Simulation summary

compound  case  theory  remark  defect-induced initial-state As 3d binding-energy shift for one atom 4.1 Å from the defect center (lower-valued of 2 site types at that distance) [eV]  defect-induced As 3d BE shift without final-state effects (one atom 4.1 Å from the defect center, higher signed value of the 2 site types there) [eV]  defect-induced initial-state In 3d core-level shift for one atom 4.2 Å from the defect center [eV]  defect-induced initial-state Ga 2p core-level shift for one atom 4.2 Å from the defect center [eV]
Al2O3 on the As-terminated (001) face of In0.5Ga0.5As  As dangling bond (backed by one As, one Ga and one In) (charge -1; 1.0 Å into the In0.5Ga0.5As from the interface; nearest its centre are As at 0.0 Å, Ga at 2.5 Å and As at 2.5 Å) in a stack  PBEsol on HSE06 geometries  atoms' shifts narrowly missed their lab check; one small model of the interface; the alloy is an ordered stand-in  -0.22  -0.15  -0.19  -0.22